We ran LDA (VASP, on a learned potential's structure, mesh ang: 32) on the Ru (11-21) GB + O interstitial (site #1) and found that its segregation energy per defect is -0.98 eV and its GB energy is 0.34 J m⁻².
We ran r2SCAN (VASP, on a learned potential's structure, cutoff ev: 450, grain ang: 16, mesh ang: 32, relaxed ang: 11, semicore: True) on the Σ3(111) GB in Mo with a vacancy at its compressed site and found that its segregation energy per defect is -3.02 eV and its GB energy is 2.07 J m⁻².